Simulation summary

When the gas-phase protolysis Rh(acac)(cod) + CH3CH(CH3)OH → Rh(CH3CH(CH3)O)(cod) + Hacac (Hacac: acetylacetone (enol), acac: acetylacetonate, cod: 1,5-cyclooctadiene) is calculated with ωB97X-D3(BJ), the ΔrS(298 K, 1 bar) is 11.7 J/(mol K) and the ΔZPE_rxn is -6.2 kJ mol⁻¹.
We ran optB88-vdW//rev-vdW-DF2 on RhF₆ on C₂H₅-precovered Rh(111) (5.0 C₂H₅/nm²) (1.01 nm² cell) (remark: the same calculation in rev-vdW-DF2 missed its lab check on clean surfaces) and found that its adsorption energy (negative values indicate binding) is -4.72 eV and its adsorption energy penalty vs. the clean surface (positive = weaker binding) is -0.41 eV.
We ran HISS on Ga_Sb in gallium antimonide (GaSb) (net spin 0 μB at charge 0 and 1 μB at charge -1) (remark: the spin is unsure; from an extrapolated curve; such values missed their lab check) and found that its Franck–Condon energy EFC in final charge state 0, from the ground-state geometry of initial charge state -1 is 0.25 eV and its mean number of phonons emitted (Huang–Rhys factor) on relaxing in charge state 0 from the charge -1 geometry is 26.
When a surface Pd atom (bonded to 9 Pd, and to O of the adsorbate; level with the adsorbate-free surface's top heavy atom; one of 3 alike) beside reacted H2O2 (split into 2 × OH (on Pd)) on pristine palladium (111) substrate (coverage 0.95 per nm²) is calculated with PBEsol ΔSCF on r2SCAN+rVV10 geometries (remark: other products may be lower), the Pd 3d5/2 binding energy (referenced to the Fermi level, calibrated to one measured line) is 335.26 eV and the Pd 3d5/2 binding energy shift relative to the substrate peak is 0.18 eV.
When 6.25 cat.% Y-doped monoclinic (P21/c) HfO₂ with charge-compensating vacancies on 1.56% of the oxygen sites and the dopants filling consecutive cation planes perpendicular to the c axis of the polar phase (stress-free, Hf30Y2O63 cell) is calculated with PBEsol (remark: not checked against measurements), the energy relative to the polar o-phase (Pca2_1) is -51.7 meV per formula unit.
When an O atom (bonded to 1 In and 3 Zn; 3.07 Å from the defect) (the higher in coupling of 2 such) at an O vacancy (charge 0; the missing O was bonded to 4 Zn; nearest metals Zn at 1.5 Å, Zn at 1.6 Å, Zn at 1.7 Å, Zn at 2.9 Å and Zn at 3.2 Å) in amorphous In-Ga-Zn oxide (In:Ga:Zn = 5:1:6) is calculated with HSE06 on r2SCAN geometries (remark: such values missed their lab check; a learned potential made the glass), the ¹⁷O quadrupolar coupling constant C_Q is 1.71 MHz.
When a struck Ga lattice atom in gallium nitride (GaN) (P6₃mc) (wurtzite structure, bonded to 4 N, 192-atom cell at 0 K, kicked about 3° off [000-1], 69° from pointing at a bonded neighbour, on a line that passes 0.2 Å from the N atom 3.2 Å ahead, one trajectory after a recoil of 51.4 eV) is calculated with r2SCAN molecular dynamics, the excess potential energy over the defect-free crystal at t = 5.66 fs is 2.14 eV, the excess potential energy over the defect-free crystal at t = 7.57 fs is 3.23 eV, the excess potential energy over the defect-free crystal at t = 11.44 fs is 6.42 eV, the excess potential energy over the defect-free crystal at t = 17.5 fs is 19.43 eV, the excess potential energy over the defect-free crystal at t = 26.08 fs is 30.28 eV and the excess potential energy over the defect-free crystal at t = 38.18 fs is 17.48 eV.
When an In atom (neighbours O at 2.01, 2.04, 2.08, 2.22 and 2.34 Å; nearest metal In at 3.23 Å; 3.64 Å from the defect) at an O vacancy (charge +2; the missing O was bonded to 4 In and 1 Zn; nearest metals Zn at 2.3 Å, In at 2.4 Å, In at 2.4 Å, In at 2.5 Å and In at 2.8 Å) in amorphous indium zinc oxide with an atomic In:Zn ratio of 2:1 is calculated with HSE06 on r2SCAN geometries (remark: such values missed their lab check, which had only other elements; a learned potential made the glass; includes a lasting rearrangement of the glass), the quadrupole coupling constant C_Q of ¹¹⁵In is 237 MHz and the asymmetry parameter η of the electric field gradient tensor is 0.82.